First-principles data

Task: estimate the GGA-PBEsol result for the (010) surface plane of BeGeN₂ [Pna2₁, No. 33] (8.9 Å film).
Answer: valence band maximum below the vacuum level 6.03 eV

Q: What does r²SCAN give for the (110) surface plane of Zn₂Cs₂STe₂ [C2/m, No. 12] (12.4 Å film)?
A: The valence band maximum below the vacuum level is 3.88 eV.